Calculated properties

We ran HSE06 on an As vacancy with added F near the interface of Al$_{2}$O$_{3}$ on In$_{0.5}$Ga$_{0.5}$As(001) terminated by arsenic (top interface Al$_{2}$O$_{3}$/In$_{0.5}$Ga$_{0.5}$As(001) with As termination, no. 1, 1.1 Å on the In$_{0.5}$Ga$_{0.5}$As side) (remark: one site in one model; not checked against measurements) and found that its binding energy of F referenced to interstitial F (8.6 Å into In$_{0.5}$Ga$_{0.5}$As), Fermi energy at the VBM of In$_{0.5}$Ga$_{0.5}$As, positive = bound is 2.67 eV, its binding energy of F (positive for bound) referenced to the F interstitial 8.6 Å deep in In$_{0.5}$Ga$_{0.5}$As, E$_{F}$ at midgap of In$_{0.5}$Ga$_{0.5}$As is 2.62 eV and its dissociation energy to interstitial F 8.6 Å inside the In$_{0.5}$Ga$_{0.5}$As, Fermi level at the bottom of the In$_{0.5}$Ga$_{0.5}$As conduction band is 2.12 eV.